Within r2SCAN, Pd₄Sr₃Ge₂ (space group C2/m, No. 12) is found to have an elastic stiffness C44 of 26.4 GPa, an elastic stiffness C55 of 21.8 GPa, an elastic stiffness C66 of 10.2 GPa, an elastic stiffness C15 of -6.2 GPa, an elastic stiffness C25 of -11.1 GPa and an elastic stiffness C35 of 4.7 GPa.
rock-salt hafnium mononitride was studied in r2SCAN, where its ε″ (interband, 3 eV) equals 0.72 and its ε″ (interband, 5 eV) equals 1.9.
Within r2SCAN+rVV10, AgY₅Te₄ (space group I4/m, No. 87) is found to have an avg. Bader vol. (Ag) of 38.1 Å3, an avg. Bader vol. (Y) of 17.2 Å3 and an avg. Bader vol. (Te) of 40.2 Å3.
Within r2SCAN, Zn₃Au₅ (space group Cmmm, No. 65) is found to have a reflectivity (450 nm) of 61 %, a reflectivity (550 nm) of 68 %, a reflectivity (633 nm) of 77 % and a reflectivity (650 nm) of 78 %.
SnIrBaGe₂ (space group I4mm, No. 107) was studied in r2SCAN, where its wavelength of the reflectance dip equals 390 nm and its R at the reflectance dip equals 41 %.
Within r2SCAN+rVV10, C₂₁H₃₀CuF₆Sb (space group R3, No. 146) is found to have a compression modulus of 14 GPa.
Ti₄La₃O₁₂ (space group Amm2, No. 38) was studied in r2SCAN+U, where its number of electrons in occupied 5d states per La atom equals 1.1, its centre of gravity of the occupied La 5d states with respect to the Fermi energy equals -5.84 eV, its number of electrons in occupied 4f states per La atom equals 0.2, its centre of gravity of the occupied La 4f states with respect to the Fermi energy equals -4.73 eV, its number of electrons in occupied 3d states per Ti atom equals 1.9 and its centre of gravity of the occupied Ti 3d states with respect to the Fermi energy equals -5.92 eV.
Within r2SCAN+rVV10, LaPrH2Cl4 (space group P-6m2) is found to have a distance between the nearest lanthanum and hydrogen atoms of 2.31 angstrom, a distance between the nearest praseodymium and hydrogen atoms of 2.31 angstrom, a distance between the nearest praseodymium and chlorine atoms of 2.91 angstrom and a distance between the nearest lanthanum and chlorine atoms of 2.92 angstrom.